DFT results

Task: estimate the r²SCAN result for substitutional F on the Se site in sphalerite zinc(II) selenide.
Answer: Bader charge of the F atom in charge state +1 -0.79 e and Bader charge of the F atom in charge state -1 -0.82 e

Q: What does HSE give for F_N in a stack of (010)-oriented m-ZrO2 between (001)-oriented TiN electrodes with an O excess of 5.5 nm⁻² (outermost electrode layer at interface 1, site coordinated by 5 Ti, 9.2×10¹³ cm⁻²) (remark: one site in one model)?
A: The net Bader charge of the F atom is -0.87 e.

Q: What does GGA-PBEsol give for interstitial F in a stack of monoclinic HfO2(010) sandwiched between TiN(001) electrodes (interface 1, 2.3 Å on the electrode side, density per area 9.4×10¹³ cm⁻²) (remark: one site in one model; the defect moves or rebonds away from this site)?
A: The net Bader charge of the F atom is -0.84 e.

Q: What does r2SCAN+rVV10 give for substitutional F on the S site in CdI2-type hafnium disulphide?
A: The Bader charge of the F atom in charge state +1 is -0.82 e.

Q: What does r²SCAN give for F in an interstitial position in copper(I) oxide (Cu2O) (Pn-3m)?
A: The Bader charge of the F atom in charge state -1 is -0.81 e.

Task: estimate the r2SCAN+rVV10 result for F in an interstitial position in α-antimony(III) telluride.
Answer: Bader charge of the F atom in charge state -1 -0.80 e

Task: estimate the r2SCAN+rVV10 result for F in an interstitial position in zinc-blende indium(III) arsenide.
Answer: Bader charge of the F atom in charge state -1 -0.85 e

Q: What does r²SCAN give for interstitial F in GeSi3 (P-4m2) (an ordered alloy) (remark: may be far off, from a poor partition)?
A: The Bader charge of the F atom in charge state +1 is -0.97 e and the Bader charge of the F atom in charge state -1 is -0.86 e.

Task: estimate the r2SCAN+rVV10 result for F in an interstitial position in 2H-molybdenum ditelluride.
Answer: Bader charge of the F atom in charge state +1 -0.73 e and Bader charge of the F atom in charge state -1 -0.81 e

Task: estimate the r²SCAN result for interstitial F in α-quartz GeO2 (P3121).
Answer: Bader charge of the F atom in charge state +1 -0.71 e, Bader charge of the F atom in charge state 0 -0.64 e and Bader charge of the F atom in charge state -1 -0.77 e

Task: estimate the GGA-PBEsol result for F on C's site in a stack of monoclinic HfO2(001) between Ti3AlC(001) electrodes (2.1 Å inside the electrode from interface 1, at a site bonded to 6 Ti, 7.5×10¹³ per cm²) (remark: one site in one model).
Answer: net Bader charge of the F atom -0.91 e

Task: estimate the HSE result for a substitutional F_N defect in an o-Hf0.5Zr0.5O2 stack with TiN(111) contacts on both sides and 5.6×10¹⁴ cm⁻² of additional O (6-fold Ti-coordinated site in the electrode, 1.0 Å from interface 1, 6.3×10¹³ cm⁻²) (remark: one site in one model; run without spin).
Answer: net Bader charge of the F atom -0.91 e

Task: estimate the r²SCAN result for F in an interstitial position in anatase titania.
Answer: Bader charge of the F atom in charge state -1 -0.73 e

Q: What does r²SCAN give for F at a substitutional site in cubic diamond (carbon) (remark: this charge state isn't settled)?
A: The Bader charge of the F atom in charge state +2 is -0.56 e, the Bader charge of the F atom in charge state +1 is -0.56 e and the Bader charge of the F atom in charge state -2 is -0.69 e.

Task: estimate the r²SCAN result for substitutional F on the Si site in beta-molybdenum disilicide (remark: this charge state isn't settled; may be far off, from a poor partition).
Answer: Bader charge of the F atom in charge state -3 -0.89 e and Bader charge of the F atom in charge state -5 -0.94 e

Task: estimate the r²SCAN result for F in an interstitial position in rock-salt magnesia (remark: the guest may have taken a host atom's site).
Answer: Bader charge of the F atom in charge state +1 -0.96 e